DFT results

## Pb2MgGeSe4 [Pmm2, #25]
DFT (PBEsol) results
volume: 25 Å³ per atom

## TlCdFBr2 [P21/m]
r2SCAN+rVV10 results
mean spacing of the layers: 6.747 Å

## CaYZn4 [Immm], neutral Ca vacancy, 24-atom cell, from the pure elements
MACE-MPA-0 (machine-learned potential) results
defect formation energy: 2.2 eV

## Rb2BaCd2Se3S [Cm, #8]
PET-MAD-S 1.6 (machine-learned potential) results
volume: 34 Å³ per atom

## RuPt2Al4 [R-3m, #166], (10-11) surface plane, 10.8 Å film
hybrid DFT (HSE06) results
work function: 4.4 eV

## SrCa3Zr4N8 [C2/m, #12]
MACE-MPA-0 (machine-learned potential) results
elastic Debye temperature: 622.3 K

## BaBi2O6 [P-31m, #162]
DFT (r2SCAN) results
mean electron mass: 0.46 electron masses

## BaSrMgPd [R3m, #160], (11-20) surface plane, 11.4 Å film
DFT (r2SCAN) results
surface energy: 0.4 J/m²

## GeTe2, (001) film, about 12 Å thick, with Se for the outermost Te
DFT (LDA) results
calculated band gap: 0.2 eV

## Mg8Bi [I4/mmm, #139], neutral v_Bi defect, 72-atom cell, Mg-rich
SCAN results
remark: doubtful: it includes the strain energy of another functional's geometry
defect formation energy: 1.3 eV

## Ti5C4N [R-3m], B substituting for C (site 2 of 2), 1 in 16
DFT (r2SCAN) results
lattice constant a: 3.054 Å
lattice constant c: 37.36 Å
mean distance from the doped site to its 6 nearest neighbours: 2.189 Å
change in volume per atom: 0.587 %

## Ca2Mg10AlIn2Ga [C2, #5]
DFT (LDA) results
calculated band gap: 0.0 eV

## CrIr2 [P-62m, #189], neutral Ir_Cr defect (site 2 of 2), 27-atom cell
DFT (r2SCAN) results
density of states within about 0.4 eV of the Fermi level: 0.894 states/eV per atom

## Ta2WSn [Ama2]
r2SCAN-L results
volume: 18 Å³ per atom

## Fe3Co3Ga2 [Pmmm, #47]
DFT (r2SCAN) results
density of states within about 0.4 eV of the Fermi level: 0.508 states/eV per atom
spin polarisation near the Fermi level: -35.55 %
largest spin moment on one atom: 2.959 μB

## SrNi2Ga2, (101) film, about 12 Å thick (on the ordered crystal's own axes), with In for the outermost Ga
DFT (PBEsol) results
mean distance to the nearest neighbour: 2.478 Å
height between the outermost atoms: 11.30 Å
distance from a replaced site to the nearest atom of the rest of the film: 2.459 Å

## A15 V3Sb [Pm-3n], Sn substituting for Sb, 1 in 8
hybrid DFT (HSE06) results
density of states within about 0.4 eV of the Fermi level: 0.405 states/eV per atom

## Li2PtH6 [Fm-3m, #225], In_Pt defect, 1 in 8
DFT (r2SCAN) results
lattice constant a: 6.723 Å
mean distance from the doped site to its 6 nearest neighbours: 1.871 Å
change in volume per atom: 1.445 %

## TaWSi4 [C2/m, #12], neutral B_i defect, 36-atom cell
HISS results
density of states within about 0.4 eV of the Fermi level: 0.158 states/eV per atom

## Y3Co2Sn3 [C2/m]
MACE-MPA-0 (machine-learned potential) results
volume: 22 Å³ per atom

## Mg2TiAu3 [P4/mmm], (101) surface, 9.1 Å film
DFT (r2SCAN) results
density of states within about 0.2 eV of the Fermi level: 0.510 states/eV per atom
largest spin moment on one atom: 1.003 μB

## Mn8Ga3Ge [Amm2, #38]
HISS results
remark: doubtful: it includes the strain energy of another functional's geometry
energy of mixing from Mn2Ge and Mn2Ga in the I4/mmm structure: -21.17 meV/atom

## CoNiCu2 [R-3m, #166], (11-20) surface plane, 7.4 Å film
DFT (PBEsol) results
work function: 4.5 eV

## Sc3MnAl3Si2 [P-62m, #189], (10-10) surface plane, 11.4 Å film
DFT (PBEsol) results
remark: not the ground state
density of states within about 0.2 eV of the Fermi level: 0.635 states/eV per atom
spin polarisation near the Fermi level: -41.65 %
largest spin moment on one atom: 1.376 μB

## β-SrSi2 [I41/amd], Ba substituting for Sr, 1 in 10
PET-OMat-S (machine-learned potential) results
substitution energy: 0.2 eV

## VRh5, (010) film, about 11 Å thick, with Pd for the outermost Rh
DFT (r2SCAN) results
density of states within about 0.2 eV of the Fermi level: 1.015 states/eV per atom

## Mg4Se3S [P-43m]
DFT (r2SCAN) results
volume: 25 Å³ per atom

## Si2Se, neutral Si-on-Se antisite in a sheet, 24-atom cell
hybrid DFT (HSE06) results
ionization potential: 5.4 eV

## ordered V3W0.5Mo0.5 [Amm2, #38], neutral H_i defect, 32-atom cell, from the pure elements
SOGGA results
remark: doubtful: it includes the strain energy of another functional's geometry
defect formation energy: -0.4 eV

## delta-Pd2Al3 [P-3m1, #164], Ge_Pd defect, 8.33% Ge
DFT (PBEsol) results
density of states within about 0.4 eV of the Fermi level: 0.210 states/eV per atom

## tetragonal BaWO4, Ca_Ba defect, 1 in 4
TASK results
calculated widest gap near the Fermi level: 5.666 eV
calculated gap between filled and empty levels: 5.666 eV

## CaMg5Pt6 [Cmmm, #65], (010) surface plane, 19.1 Å film
DFT (r2SCAN) results
work function: 4.0 eV